According to DFT (r2SCAN), Ag2HgZrS2Te2 in C2 has a theoretical lowest direct bandgap of 0.674 eV.
According to hybrid DFT (HSE06), trigonal ordered W0.5Mo0.5Se0.25Te1.75 in P3m1 (uniaxial strain ε = +2% along [1-100]) has a theoretical lowest direct bandgap of 0.743 eV and a m_h* (harmonic average over directions) of 1.188 m0.
At the TM level, C6H18B3Cl6N3Si3 in R3c shows a theoretical lowest direct bandgap of 5.403 eV.
According to HSE06+D3(BJ), Au2GeSe3 in Cmc21 (-0.75% biaxial strain in the (100) plane) has a theoretical lowest direct bandgap of 1.869 eV.